H diffusion within the Σ5 symmetric tilt grain boundary with (310) boundary plane and [001] tilt axis in fcc Ir
functional: PBEsol
remark: the same calculation in r2SCAN missed its lab check
E$_{seg}$ relative to the most stable bulk Ir site (negative = bound): -0.76 eV